compound  method  remark  result
gas-phase oxidative addition IrCp + HCl → IrHCpCl  r²SCAN-D4//ωB97X-D3(BJ)  the same calculation in ωB97M-V missed its lab check on transition metals' reaction enthalpies; strong spin-orbit coupling is left out  ΔH_r(T = 298 K) -351.5 kJ mol⁻¹
gas-phase conversion of WO(NH2)2Cl2 to WO(NH2)3Cl via protonolysis by NH3 with release of HCl  PW6B95-D3(BJ)//ωB97X-D3(BJ)  the same calculation in ωB97M-V missed its lab check on transition metals' reaction enthalpies  ΔH_r(T = 298 K) 33.1 kJ mol⁻¹
gas-phase reaction Sb(N(CH3)2)3 + N2H4 → Sb(N(CH3)2)2(NH2NH) + HN(CH3)2  r²SCAN-D4//ωB97X-D3(BJ)  -  ΔH_r(T = 298 K) -0.8 kJ mol⁻¹
exchange reaction TaH2Br3(g) + AlH3(g) → TaH3Br2(g) + AlH2Br(g)  PBE0-D3(BJ)//ωB97X-D3(BJ)  not checked against measurements  ΔH_r(T = 298 K) -5.4 kJ mol⁻¹
exchange reaction NbF5(g) + SiCl(CH3)3(g) → NbClF4(g) + SiF(CH3)3(g)  PBE0-D3(BJ)//ωB97X-D3(BJ)  not checked against measurements  ΔH_r(T = 298 K) -8.7 kJ mol⁻¹
gas-phase reaction CF2C(OH)CHC(CF3)OH → CF3C(O)CHC(CF2)OH + H  ωB97M-V//PBE0-D3(BJ)  not checked against measurements  ΔH_r(T = 298 K) 292.3 kJ mol⁻¹
gas-phase silylation reaction SnCl2 + SiHCl3 → Sn(SiCl3)Cl + HCl  r²SCAN-D4//ωB97X-D3(BJ)  not checked against measurements  ΔH_r(T = 298 K) 130.1 kJ mol⁻¹
the gas-phase protolysis Al(CH3)3 + (CH3)2NNH2 → Al(CH3N(CH3)NH)(CH3)2 + CH4  r²SCAN-D4//ωB97X-D3(BJ)  -  ΔH_r(T = 298 K) -113.3 kJ mol⁻¹
exchange reaction In(CH3)3(g) + SiF4(g) → In(CH3)2F(g) + SiF3CH3(g)  CCSD(T)//ωB97X-D3(BJ)  not checked against measurements  ΔH_r(T = 298 K) 21.2 kJ mol⁻¹
gas-phase ligand exchange BBr3 + Al(N(CH3)2)3 → BBr2N(CH3)2 + Al(N(CH3)2)2Br  r²SCAN-D4//ωB97X-D3(BJ)  not checked against measurements  ΔH_r(T = 298 K) -157.5 kJ mol⁻¹
exchange reaction SnH3Cl(g) + SiH4(g) → SnH4(g) + SiH3Cl(g)  ωB97M-V//ωB97X-D3(BJ)  not checked against measurements  ΔH_r(T = 298 K) -4.0 kJ mol⁻¹; Δ_rG(100 °C, 1 bar) -3.5 kJ mol⁻¹; Δ_rG(200 °C, 1 bar) -3.4 kJ mol⁻¹; Δ_rG(300 °C, 1 bar) -3.2 kJ mol⁻¹; Δ_rG(400 °C, 1 bar) -3.0 kJ mol⁻¹
exchange reaction TaHI4(g) + AlH3(g) → TaH2I3(g) + AlH2I(g)  CCSD(T)//ωB97X-D3(BJ)  not checked against measurements  ΔH_r(T = 298 K) -13.2 kJ mol⁻¹